crystal; system; functional; remark; log10 of the equilibrium fractional coverage by the intact molecule, ignoring reactions (250 °C)
a-Si3N4 with 4.3 NH2/nm² and 4.3 NH/nm²; "Mo(CO)6 adsorbed on a full inhibitor layer of butyltrihydroxysilane (bound by Si(nBu)(OH)3 + NH2* → SiC4H11O3* + NH3; 3.4 per nm²), cell footprint 1.16 nm², gas pressure set to 10 Pa"; transition-state theory on ωB97M-V//r²SCAN+rVV10; "not checked against measurements; one patch of a glass that a learned potential made; the slab has a lower form; with estimated vibrations"; -8.0